With scalar-relativistic ωB97M-V, we obtain for an isolated pair of neutral Si and Re atoms (lowest electronic state found, head-on collision, by centre-of-mass energy) (remark: not checked against measurements; lacks spin-orbit coupling, which matters here) a distance of closest approach (at 1 eV) of 1.736 Å, a distance of closest approach (at 3 eV) of 1.663 Å, a distance of closest approach (at 10 eV) of 1.509 Å, a distance of closest approach (at 30 eV) of 1.301 Å and a distance of closest approach (at 100 eV) of 1.035 Å.